Computed values

formula & symmetry & method & result \\
\hline
La2B2C3 & C2/m & HSE & calculated direct band gap 0.27 eV; calculated SOC-corrected band gap 0.27 eV; calculated minimum vertical band gap in the presence of SOC 0.27 eV \\
rhombohedral NpIn$_2$HgBr$_6$ & R3 & r²SCAN+rVV10 & calculated direct band gap 0.82 eV; calculated SOC-corrected band gap 0.76 eV \\